{"formula": "Si₂CGe", "sg": "C2", "case": "(100) slab, film thickness 17.2 Å", "xc": "LDA", "computed direct gap E_g,dir [eV]": 0.407}
{"formula": "InAl3As3Sb", "sg": "Cm", "case": "(010) surface, 10.4 Å film", "xc": "HSE06", "computed direct gap E_g,dir [eV]": 1.688}
{"formula": "Hf₅SSe₈Te", "sg": "Cm", "case": "2D sheet, 1-layer", "xc": "HSE06+D3", "computed direct gap E_g,dir [eV]": 1.911}
{"formula": "Ag2HgSiS3Te", "sg": "Cm", "xc": "HSEsol", "computed direct gap E_g,dir [eV]": 1.290}